When Mg2In4AlZnSn4 (space group I222) is calculated with HSE06 (remark: doubtful: it includes the strain energy of another functional's geometry), the formation energy is 0.02 eV per atom.

We ran MACE-MPA-0 (machine-learned potential) on Tl2MnSnTe4 (space group I-42m) (remark: not the ground state) and found that its formation energy is -0.27 eV per atom.

When Hf2NbGa (space group P4/mmm) is calculated with PBEsol, the formation energy is -0.27 eV per atom.

We ran HSE06 on ScZnIn (space group P63mc) (remark: doubtful: it includes the strain energy of another functional's geometry) and found that its formation energy is -0.46 eV per atom.

When Ti4CoPd (space group P4/mmm) is calculated with r²SCAN+rVV10 (remark: doubtful: it includes the strain energy of another functional's geometry), the formation energy is -0.37 eV per atom.

When La3CuGeS7 (space group P6_3) is calculated with LDA (remark: doubtful: it includes the strain energy of another functional's geometry), the formation energy is -1.70 eV per atom.

When ZrNb3C2N2 (space group P4/mmm) is calculated with PBEsol, the formation energy is -1.08 eV per atom.

When BaSr3O3 (space group R3m) is calculated with MACE-MPA-0 (machine-learned potential), the formation energy is -2.24 eV per atom.

We ran OFR2 on CdHgSeTe (space group Pmc2_1) and found that its formation energy is -0.37 eV per atom.

We ran HSE06 on ZrNb2WN4 (space group P3m1) (remark: doubtful: it includes the strain energy of another functional's geometry) and found that its formation energy is -1.03 eV per atom.

We ran rSCAN on Cs2PbCd2Se4 (space group C2/m) (remark: doubtful: it includes the strain energy of another functional's geometry) and found that its formation energy is -0.98 eV per atom.

When Hf4Cu11Ni (space group Cm) is calculated with PBEsol, the formation energy is -0.17 eV per atom.

We ran LDA on Y5Te (space group P4/mmm) (remark: doubtful: it includes the strain energy of another functional's geometry) and found that its formation energy is -0.36 eV per atom.

We ran PBEsol on MgBeSi2As2P2 (space group C2) and found that its formation energy is -0.27 eV per atom.

When Na2H6PtO6 (space group P-3) is calculated with MACE-MPA-0 (machine-learned potential) (remark: doubtful: it includes the strain energy of another functional's geometry), the formation energy is -1.25 eV per atom.

When V5GaGe2 (space group I4/mcm) is calculated with r2SCAN, the formation energy is -0.39 eV per atom.

When In2GaBNP3 (space group P1) is calculated with PBEsol, the formation energy is -0.17 eV per atom.

We ran rMS-RPBEl on Cr3W2 (space group C2/m) (remark: doubtful: it includes the strain energy of another functional's geometry) and found that its formation energy is 0.16 eV per atom.

When Co2Ga2Sn (space group P-3m1) is calculated with revTPSS, the formation energy is -0.20 eV per atom.

We ran r²SCAN+D3(BJ)-ATM on Ti2Ta2Ru3Cu (space group R3m) (remark: doubtful: it includes the strain energy of another functional's geometry) and found that its formation energy is -0.44 eV per atom.

When Pd4Pt4In (space group I4/mmm) is calculated with LAK (remark: doubtful: it includes the strain energy of another functional's geometry), the formation energy is -0.21 eV per atom.

We ran r2SCAN on Co4AlSi3Ge4 (space group I-42m) and found that its formation energy is -0.20 eV per atom.

We ran SCAN+rVV10 on Y3Rh2PdIn3 (space group P-62m) (remark: doubtful: it includes the strain energy of another functional's geometry) and found that its formation energy is -0.92 eV per atom.

We ran vdW-DF3-opt2 on Ta5VMo4 (space group P4/mmm) (remark: doubtful: it includes the strain energy of another functional's geometry) and found that its formation energy is -0.15 eV per atom.